Simulation summary

Formula & Case & Functional & Remark & C_Q(¹⁷O) [MHz] \\
\hline
low-density amorphous InGaZnO₄ (5.24 g/cm³) & O atom (bonded to 1 In and 2 Ga; 2.59 Å from the defect) at interstitial H (charge -1; as H on metal; nearest metals In at 1.7 Å, Ga at 2.7 Å, Zn at 3.0 Å, Zn at 3.3 Å and Ga at 3.5 Å) & HSE06 on r2SCAN geometries & such values missed their lab check; a learned potential made the glass; usually not the lowest form at this charge & 6.34 \\